amorphous HfO₂ with 6.7 OH/nm², reaction Mo(PhEt)2 → Mo(PhEt)* + PhEt (Mo(PhEt)2 = bis(ethylbenzene)molybdenum), 1.19 nm² periodic slab, gas held at 10 Pa; transition-state theory on r2SCAN+rVV10 (remark: not checked against measurements; one patch of a glass that a learned potential made; with estimated vibrations); Arrhenius activation energy for desorption of the gaseous product at 250 °C: 0.66 eV; lg(A/s⁻¹), desorption of the gaseous product, T = 250 °C: 15.0; base-10 logarithm of the product desorption rate constant in s⁻¹ at 250 °C: 8.7
dried amorphous SiO2, with strained, exposed Si and 1.4 free OH per nm², reaction O-H* + RuCp2 → O-Ru(C5H5)* + CpH (RuCp2 = bis(cyclopentadienyl)ruthenium), 1.45 nm² cell, gas at 10 Pa; transition-state theory on r2SCAN+rVV10 (remark: not checked against measurements; one patch of a glass that a learned potential made; the slab has a lower form); Arrhenius activation energy for desorption of the gaseous product at 250 °C: 1.54 eV; lg(A/s⁻¹), desorption of the gaseous product, T = 250 °C: 18.5; base-10 logarithm of the product desorption rate constant in s⁻¹ at 250 °C: 3.6
a-Si₃N₄ surface bearing 4.3 NH₂ groups and 4.3 NH groups per nm², reaction CCTBA → Co2(CO)5(C6H10)* + CO (CCTBA = dicobalt hexacarbonyl tert-butylacetylene), 1.16 nm² periodic slab, gas held at 10 Pa; transition-state theory on HSE06-D3(BJ)//r2SCAN+rVV10 (remark: not checked against measurements; a lower, reacted state exists; its edge-sharing tetrahedra may be unusually reactive; one patch of a glass that a learned potential made; the reference surface relaxed to a lower form; the slab has a lower form); Arrhenius activation energy for desorption of the gaseous product at 250 °C: 0.18 eV; base-10 logarithm of the product desorption rate constant in s⁻¹ at 250 °C: 12.3
bare W(110), reaction C5H14NSi* + H2 → SiMe3(NMe2) + H* at a full inhibitor layer of (dimethylamino)trimethylsilane (bound by SiMe3(NMe2) → SiC5H14N* + ½ H2; 2.0 per nm²), 1.48 nm² cell, gas at 10 Pa; transition-state theory on r2SCAN+rVV10 (remark: this method missed its lab check on layers' densities and losses); Arrhenius activation energy for desorption of the gaseous product at 250 °C: 1.01 eV; lg(A/s⁻¹), desorption of the gaseous product, T = 250 °C: 18.9; base-10 logarithm of the product desorption rate constant in s⁻¹ at 250 °C: 9.1
clean (100) surface of TiN, reaction CHO2* + H2 → HCOOH + H* at a full inhibitor layer of HCOOH (bound by HCOOH → CHO2* + ½ H2; 5.6 per nm²), 1.78 nm² periodic slab, gas held at 10 Pa; transition-state theory on r2SCAN+rVV10 (remark: this method missed its lab check on layers' densities and losses); Arrhenius activation energy for desorption of the gaseous product at 250 °C: 1.11 eV; lg(A/s⁻¹), desorption of the gaseous product, T = 250 °C: 17.1; base-10 logarithm of the product desorption rate constant in s⁻¹ at 250 °C: 6.4
amorphous Al₂O₃ with 7.2 OH/nm², reaction O-H* + SiMe3(NMe2) → O-SiMe3* + HNMe2 (SiMe3(NMe2) = (dimethylamino)trimethylsilane), 1.11 nm² periodic slab, gas held at 10 Pa; transition-state theory on r2SCAN+rVV10 (remark: not checked against measurements; one patch of a glass that a learned potential made; the slab has a lower form); Arrhenius activation energy for desorption of the gaseous product at 250 °C: 0.74 eV; lg(A/s⁻¹), desorption of the gaseous product, T = 250 °C: 17.3; base-10 logarithm of the product desorption rate constant in s⁻¹ at 250 °C: 10.2
amorphous WO₃ surface bearing 4.1 OH groups per square nanometer, a model of the native oxide on W metal, reaction O-H* + MoCl5 → O-MoCl4* + HCl at a full inhibitor layer of trimethoxy(propyl)silane (bound by Si(nPr)(OMe)3 + H* → SiC5H13O2* + CH4O; 2.0 per nm²), 1.46 nm² periodic slab, gas held at 10 Pa; transition-state theory on optB88-vdW//r2SCAN+rVV10 (remark: not checked against measurements; a surface atom is drawn up, over an unknown barrier; one patch of a glass that a learned potential made; with estimated vibrations); Arrhenius activation energy for desorption of the gaseous product at 400 °C: 0.65 eV; base-10 logarithm of the product desorption rate constant in s⁻¹ at 400 °C: 9.9
clean copper (111) surface, reaction C12H28NSi* + H2O → SiMe2(nOct)(NMe2) + OH* at a full inhibitor layer of (dimethylamino)dimethyl(octyl)silane (bound by SiMe2(nOct)(NMe2) → SiC12H28N* + ½ H2; 1.3 per nm²), 1.48 nm² periodic slab, gas held at 10 Pa; transition-state theory on optB88-vdW//r2SCAN+rVV10 (remark: r2SCAN+rVV10 missed its lab check on layers' densities and losses); Arrhenius activation energy for desorption of the gaseous product at 250 °C: 1.85 eV; base-10 logarithm of the product desorption rate constant in s⁻¹ at 250 °C: 1.8